Calculated properties

At the r²SCAN+U+rVV10 level, monoclinic CsYFeCl6 in C2, No. 5 shows an electron effective mass of 26.00 m_e.

According to r2SCAN, orthorhombic Pd3Au2Ge in Cmmm, No. 65 has a Ge 4p orbital occupancy per atom of 2.7 and an occupied Ge 4p band center relative to the Fermi level of -4.62 eV.

At the r2SCAN level, tetragonal ScMgPt6 in P4/mmm, No. 123 shows an average QTAIM atomic volume of Sc of 9.0 Å³, an average QTAIM atomic volume of Mg of 5.0 Å³ and an average QTAIM atomic volume of Pt of 18.3 Å³.

According to r2SCAN, monoclinic Nb2PtSi2 in C2/m, No. 12 has a CIE L* of 77, a CIE a* of 0.00, a yellowness (b*) of 2 and a chroma C* of 2.

At the r²SCAN shifted to the HSE06 gap level, trigonal Rb2Ti(PO4)2 in P-3, No. 147 shows a refractive index at 589 nm (E ⊥ c) of 1.74 and a n (E ∥ c, λ = 589 nm) of 1.71.

At the r²SCAN+rVV10 level, triclinic Ag2PSe5 in P1, No. 1 shows a shortest P–Se distance of 2.23 Å, a d_NN(Se–Se) of 2.35 Å and a shortest Ag–Se distance of 2.54 Å.

At the r2SCAN level, Zr2B in Cmcm shows a modulus of elasticity in shear of 77.7 GPa, a modulus of elasticity of 192 GPa, a Poisson's ratio σ of 0.24, a D_calc of 6.34 g/cm^3, a bulk modulus of 118 GPa and a universal elastic anisotropy index of 0.67.

At the r2SCAN level, monoclinic Rh2CuAl8 in C2/m, No. 12 shows a mean atomic volume of 14.9 Å³/atom.

At the r2SCAN level, orthorhombic Fe3Pd2Pt in Cmmm, No. 65 shows an ε_2 at 0.5 eV excluding the intraband (Drude) term of 25, an ε_2 at 0.75 eV excluding the intraband (Drude) term of 12, an ε_2 at 1 eV excluding the intraband (Drude) term of 14, an ε_2 at 1.25 eV excluding the intraband (Drude) term of 20, an ε_2 at 1.5 eV excluding the intraband (Drude) term of 29 and an ε_2 at 2 eV excluding the intraband (Drude) term of 24.

At the r2SCAN level, orthorhombic AgAu3Zn8 in Fmmm, No. 69 shows a 450 nm reflectance of 61 %, a 550 nm reflectance of 79 %, a 633 nm reflectance of 81 % and a 650 nm reflectance of 81 %.

At the r2SCAN level, tetragonal Hf2Pd2Sn in P4/mbm, No. 127 shows a real part of the dielectric function at 633 nm of 6.8 and a dielectric loss factor ε″ at 633 nm wavelength of 21.

At the HSE06 level, rhombohedral CsCo2PuCl8 in R32, No. 155 shows a calculated energy band gap of 3.34 eV.

According to r2SCAN, ZnGa3Al4 in Pmna has an average Zn Bader charge of -0.20 e, an average Ga Bader charge of -0.47 e and an average Al Bader charge of 0.40 e.

According to r2SCAN, CePdGa in Pnma has a V_zz at the Pd nucleus of 15.1 ×10²¹ V/m², an electric field gradient asymmetry η at the palladium nucleus of 0.03, a Pd quadrupolar coupling magnitude of 240 MHz, a highest NQR transition frequency for Pd of 72.1 MHz, a V_zz at the Ga nucleus of 5.35 ×10²¹ V/m² and an electric field gradient asymmetry η at the gallium nucleus of 0.55.

At the r2SCAN level, tetragonal KCa2Ta3O10 in P4/mmm, No. 123 shows a heat of formation of -3.13 eV atom⁻¹.

At the HSE06 level, monoclinic K3Lu(PO4)2 in P21/m, No. 11 shows a calculated energy band gap of 6.87 eV.

According to r2SCAN, LaFeRuSi2 in I-4m2 has a log-log slope of magnetic moment versus volume of 0.88 and a bulk modulus of 116 GPa.

According to r2SCAN, Ca2ScTaO6 in P21/m has a SOC-corrected cohesive energy of 6.75 eV atom⁻¹.

At the HSE06 level, K2LiRhCl6 in P-3m1 shows a calculated energy band gap of 3.30 eV.

At the r2SCAN level, orthorhombic RbNa2LiF4 in Cmcm, No. 63 shows a Rb 4p orbital occupancy per atom of 5.9, a VBM-referenced center of mass of the occupied Rb 4p partial DOS of -7.24 eV, a F 2p orbital occupancy per atom of 5.8 and a VBM-referenced center of mass of the occupied F 2p partial DOS of -0.74 eV.

According to r²SCAN+rVV10, orthorhombic C12H12NaO12Yb in C2221, No. 20 has a formation energy relative to the convex hull of 131 meV/atom, a cohesive energy (E_coh) of 5.12 eV atom⁻¹, a D_calc of 2.41 g/cm^3 and a formation energy per atom including spin-orbit coupling of -0.958 eV atom⁻¹.

At the r²SCAN+U+rVV10 level, trigonal CsMo3I3Cl4 in P-31c, No. 163 shows a bulk elastic modulus of 12 GPa.

According to r2SCAN, LaZn3As3 in Ama2 has a V_zz at the La nucleus of 3.24 ×10²¹ V/m², an electric field gradient asymmetry η at the lanthanum nucleus of 0.03, a La quadrupolar coupling magnitude of 16.1 MHz and a highest NQR transition frequency for La of 3.46 MHz.

According to r2SCAN, TmPd2Si in Pnma has a C11 of 197 GPa, a C12 of 117 GPa, a C13 of 109 GPa, a C22 of 252 GPa, a C23 of 95.6 GPa and a C33 of 201 GPa.

At the r2SCAN level, CuNbSe2 in P63mc shows a modulus of elasticity in shear of 48.7 GPa, a modulus of elasticity of 127 GPa, a Poisson's ratio σ of 0.30, a D_calc of 6.92 g/cm^3, a bulk modulus of 103 GPa and a universal elastic anisotropy index of 0.15.

According to r2SCAN, orthorhombic La2Pd3Al5 in Ibam, No. 72 has a 450 nm reflectance of 50 %, a 550 nm reflectance of 48 %, a 633 nm reflectance of 52 % and a 650 nm reflectance of 53 %.

At the r2SCAN level, Hf3Re2Tl in P4/mmm shows a Tl 6p orbital occupancy per atom of 2.4 and an occupied Tl 6p band center relative to the Fermi level of -3.01 eV.

According to r2SCAN, orthorhombic RuSi in Pnma, No. 62 (remark: metallic, and in good metals electrons carry most of the heat) has a Wiedemann–Franz estimate of κ_e at T = 300 K of 20 W/(m K), a ratio of bulk to shear moduli (K/G) of 2.07, a longitudinal sound velocity of 7.00 km/s, a transverse sound velocity of 3.79 km/s, a mean sound velocity v_m of 4.23 km/s, a T_D of 530 K and a κ_L,min of 1.4 W/(m K).

Experiment gives Ge (Fd-3m) a shear modulus of 54.8 GPa, a Young's modulus of 131.9 GPa (298 K) and a bulk modulus of 76 GPa (isotropic aggregate from single-crystal elastic data). Experiment gives Ge (cubic, Fd-3m) a Poisson's ratio of 0.278. Experiment gives Ge (diamond cubic, Fd-3m) a density of 5.36 g/cm³. According to r2SCAN, 4H-Ge has a modulus of elasticity in shear of 55.3 GPa, a modulus of elasticity of 132 GPa, a Poisson's ratio σ of 0.19, a D_calc of 5.29 g/cm^3, a bulk modulus of 71.3 GPa and a universal elastic anisotropy index of 0.13.

At the r²SCAN+U level, BiCo(PO4)2 in P-3m1 shows an average QTAIM atomic volume of Bi of 16.9 Å³, an average QTAIM atomic volume of Co of 7.5 Å³, an average QTAIM atomic volume of P of 2.7 Å³ and an average QTAIM atomic volume of O of 14.6 Å³.

At the r²SCAN+rVV10 level, monoclinic Ba2SrAl2Sb4 in C2/m, No. 12 shows a Sr quadrupolar coupling magnitude of 42.2 MHz, a highest NQR transition frequency for Sr of 7.03 MHz, a V_zz at the Al nucleus of -1.40 ×10²¹ V/m², an electric field gradient asymmetry η at the aluminum nucleus of 0.06, an Al quadrupolar coupling magnitude of 4.96 MHz and a highest NQR transition frequency for Al of 1.49 MHz.

According to r2SCAN, orthorhombic Ti3GeN in Cmcm, No. 63 has a resistivity–mean free path product along the worst axis of 31.0 ×10⁻¹⁶ Ω m².